## 4H-SiC (P63mc), interstitial C next to interstitial H, 4H polytype, charge 0, spin 1/2, about Cs symmetry, nucleus: H with 1 C at 1.09 Å, part of the defect, 2.04 Å from the atom with the most spin
DD-PBE0 on HSE06 geometries results
isotropic hyperfine constant a of the ¹H nucleus: -5.95 MHz
electron–nuclear dipolar coupling A_dip of ¹H (A∥ = A_iso + 2A_dip): 3.51 MHz
spin-up minus spin-down electron count in the atom's Voronoi cell: 0.005 electrons